Simulation summary

clean copper (111) surface, reaction [C4H10N]* + Ru(EtCp)2 → EtCp* + [C4H10N]Ru(EtCp) (Ru(EtCp)2 = bis(ethylcyclopentadienyl)ruthenium) at a full inhibitor layer of butylamine (bound by BuNH2 → C4H10N* + ½ H2; 6.1 per nm²), less one molecule per cell,, 1.48 nm² periodic slab, gas held at 10 Pa by transition-state theory on r²SCAN+rVV10 (remark: not checked against measurements; a higher saddle may lie on the way; an inhibitor lifts off the surface, over an unknown barrier; from a constrained structure, not a true saddle; includes a rearrangement of the surface; the reference layer relaxed to a lower form; the top may be a constrained point on the way into the layer; with estimated vibrations) → log10 of the site-normalised net rate (s⁻¹) at 150 °C, parallel reactions not considered -29.6, log10 of the site-normalised net rate (s⁻¹) at 250 °C, parallel reactions not considered -23.2, log10 of the site-normalised net rate (s⁻¹) at 350 °C, parallel reactions not considered -18.9
gas-phase ion-pair formation e⁻ + In(C5Me5)Me2 → In(C5Me5)Me⁺ + CH3⁻ + e⁻ by PBE0-D3(BJ)//ωB97X-D3(BJ) (remark: not checked against measurements) → reaction threshold energy from thermochemistry at 0 K 7.81 eV
AlMe2Cl adsorbed on bare Ni(100), coverage 1.04 per nm², intact by r²SCAN+rVV10 (remark: this method missed its lab check; counts from the monomer, though the vapour can be largely dimers; at best metastable, as a reacted form is lower in r2SCAN+rVV10) → Ead (negative values indicate attraction to the surface) -2.15 eV
the aqueous cleavage of the Si-N bond of Si(OH)2-NH in the ring Si(OH)2NH(SiH2NH)2 (a cluster model of silicon nitride) by water, 3 further explicit waters, in pure water, direct path with no adduct by r²SCAN-D4/SMD//B3LYP-D4 (remark: this method missed its lab check; ωB97M-V's Si-N barriers are far below those from measured etch rates) → activation free energy at 25 °C (largest rise from the reactants or any earlier minimum) 84.3 kJ/mol, log10(k_Eyring/s⁻¹) per bond at 25 °C in pure water -2.0
amorphous In2O3, O atom (neighbours In at 2.15 Å (which has 5 O), In at 2.16 Å (4 O), In at 2.23 Å (5 O), In at 2.30 Å (7 O); 2.69 Å from the defect) at an O vacancy holding two H (charge 0; as two H on metals; the missing O was bonded to 4 In; nearest metals In at 2.1 Å, In at 2.4 Å, In at 2.7 Å, In at 2.8 Å and In at 3.5 Å) by HSE06 ΔSCF on r²SCAN geometries (remark: not checked against measurements; a learned potential made the glass; includes a lasting rearrangement of the glass) → EB(O 1s) − ⟨EB(O 1s, defect-free film)⟩ 0.25 eV
non-crystalline TiO2 with 4.1 surface OH groups per square nanometer, reaction [C4H9O3P]H* + MoO2Cl2 → [C4H9O3P]MoO2Cl* + HCl at a full inhibitor layer of butylphosphonic acid (bound by BuPO3H2 + OH* → PC4H10O3* + H2O; 3.4 per nm²), 1.46 nm² periodic slab, gas held at 10 Pa by transition-state theory on HSE06-D3(BJ)//r²SCAN+rVV10 (remark: not checked against measurements; from a constrained structure, not a true saddle; one patch of a glass that a learned potential made; the products lie above the transition state; with estimated vibrations) → Arrhenius activation energy for reaction from the adsorbed state (400 °C) 0.36 eV, log10[k(400 °C)/s⁻¹] for the adsorbed precursor state reacting 10.5, log10 of the reactive sticking probability at 400 °C -4.2
gaseous TeO2F, name: fluorodioxotellurium by binary-encounter-Bethe (BEB) theory on Hartree-Fock orbitals with an ωB97M-V threshold (remark: not checked against measurements) → σ_ion (total, electron impact, 100 eV) 6.93 Å², σ_ion (total, electron impact, 200 eV) 6.02 Å², σ_ion (total, electron impact, 500 eV) 3.80 Å², σ_ion (total, electron impact, 1000 eV) 2.37 Å²
Si27C18O45H54 model of organosilicate glass (SiCOH) with a methyl-to-silicon ratio of 2:3, reaction Si-O + H2O → Si-OH + H-O of one molecule with one Si-O bond, for cleavage of one 1.63 Å bond selected for a low transition-state energy, where the attacked Si has 4 O neighbors and the departing O has 2 Si neighbors, with an Si–O–Si angle of 126° by r²SCAN+rVV10 (remark: the glass is a bond-switching model) → theoretical Γ-point band gap of the cell before the molecule is introduced 6.12 eV, theoretical supercell band gap at Γ with the unreacted molecule nearby 5.71 eV, theoretical Γ-point band gap of the cell at the transition state 6.10 eV, theoretical supercell band gap at Γ in the product state 6.08 eV
polar orthorhombic (Pca21) ZrO2 with Al on 3.12% of the cation sites and Ta on 3.12% of the cation sites, zero stress, single Zr30AlTaO64 SQS, homogeneous polarization switching via Pbcm, O ions crossing the cation planes by DFT-PBEsol (remark: the same calculation in r2SCAN+rVV10 missed its lab check; real films switch at far lower fields) → homogeneous-switching coercive field from the path's steepest slope, forward 13.0 MV/cm, intrinsic coercive field from the maximum slope of the switching path, backward 13.1 MV/cm
Mo(111) with one Mo atom 5.2 Å below the surface replaced by B by rev-vdW-DF2 (remark: this method missed its lab check on pure metals) → formation energy of substitutional B at the Mo site relative to BH3(g) − 3/2 H2(g) and Mo(s) 1.10 eV
Zr6CuBi2 (P-62m), r2SCAN structure by PBEsol + Boltzmann transport with a constant relaxation time (remark: the same calculation in r2SCAN missed its lab check on Hall coefficients for a constant mean free path; so anisotropic that a polycrystal's value can lie far from the mean) → ordinary Hall coefficient for B ∥ a and ωcτ ≪ 1 at 295 K (RH < 0 for electrons) 0.791 ×10⁻¹⁰ m³/C, ordinary part of the weak-field Hall coefficient at 295 K for H//c (RH < 0 if electron-like) 24.9 ×10⁻¹⁰ m³/C, direction-averaged initial slope dρ_H/dB of the ordinary Hall resistivity at 295 K (negative if electron-like) 8.83 ×10⁻¹⁰ m³/C
gaseous SiHClI2, name: chlorodiiodosilane by ωB97M-V//ωB97X-D3(BJ) → contribution of iodine 5p atomic orbitals to the molecular orbital holding the excess electron in the relaxed anion 44 %, contribution of silicon 3p atomic orbitals to the molecular orbital holding the excess electron in the relaxed anion 24 %, contribution of silicon 3s atomic orbitals to the molecular orbital holding the excess electron in the relaxed anion 22 %, contribution of chlorine 3p atomic orbitals to the molecular orbital holding the excess electron in the relaxed anion 4 %, √⟨r²⟩ of the excess-electron orbital at the anion's equilibrium structure 2.6 Å
alpha-quartz SiO2 (P3221), Cu on Si's site, charge 0, spin 3/2, about C2 symmetry, nucleus: O with 1 Si at 1.63 Å and 1 Cu at 1.79 Å, 1.79 Å from the atom with the most spin, mean of 2 alike by PBEsol on HSE06 geometries → isotropic ¹⁷O HFCC -14.2 MHz, axial component of the ¹⁷O hyperfine tensor, (A∥ − A_iso)/2 -10.8 MHz, nuclear quadrupole coupling constant of ¹⁷O -5.39 MHz, atomic spin population (Voronoi partitioning) 0.409 electrons
conversion of surface-bound RuCl2(CO)3 and AlH3 into surface-bound RuCl(CO)3 and AlH3Cl on Ru(0001) by r²SCAN+rVV10//rev-vdW-DF2 (remark: the same calculation in rev-vdW-DF2 missed its lab check; the saddle has no imaginary mode on a rigid slab; the saddle is mainly another motion than the bond's breaking) → activation energy relative to the separately adsorbed reactants 0.29 eV
SiF(NH2)3 + H3PO4 → NH3 + SiF(NH2)2(OP(O)(OH)2) in aqueous solution, non-ionized species at 1 mol·L⁻¹ in pure water, solvent not modeled explicitly by ωB97M-V/C-PCM//B3LYP-D4 (remark: checked against only a few measurements) → Gibbs free energy of reaction at 25 °C -42.9 kJ/mol
the gas-phase ion-pair formation e⁻ + AlPhCl2 → AlPhCl⁺ + Cl⁻ + e⁻ by PBE0-D3(BJ)//ωB97X-D3(BJ) (remark: not checked against measurements) → reaction threshold energy from thermochemistry at 0 K 8.34 eV